formula; case; theory; remark; log10 r (r in s⁻¹ per free site), from the gas phase at 1 Torr and 100 °C; log10 r (r in s⁻¹ per free site), from the gas phase at 1 Torr and 200 °C; log10 r (r in s⁻¹ per free site), from the gas phase at 1 Torr and 300 °C; log10 r (r in s⁻¹ per free site), from the gas phase at 1 Torr and 400 °C; log10 of the rate coefficient in s⁻¹ for crossing the barrier out of the adsorbed state at 100 °C; log10 of the rate coefficient in s⁻¹ for crossing the barrier out of the adsorbed state at 200 °C
Si(100)-(2×1):H, one H per surface dimer atom; reaction Si-H* + HfCl4 → Si-HfCl3* + HCl (ligand exchange on a hydrogen-ended surface), 1.18 nm² cell; transition-state theory on rev-vdW-DF2//r2SCAN+rVV10; "not checked against measurements; the products lie above the transition state"; -15.1; -11.5; -9.2; -7.5; -8.4; -3.8